First-principles data

DD-PBE0 on HSE06 geometries predicts that La substituting for Hf (La_Hf) in o-HfO2 in Pca21 (charge 0, spin 1/2, about C1 symmetry, nucleus: O with 1 O at 2.08 Å, 2 Hf at 2.09 to 2.10 Å and 1 La at 2.32 Å, with the most spin) (remark: a lower, rearranged state exists; the electron may be partly the host's own) has a ¹⁷O isotropic hyperfine coupling constant of -53.7 MHz, an axial component of the ¹⁷O hyperfine tensor, (A∥ − A_iso)/2 of -85.7 MHz, a ¹⁷O quadrupole coupling constant of -8.83 MHz and a local spin population from Voronoi analysis of 0.518 electrons.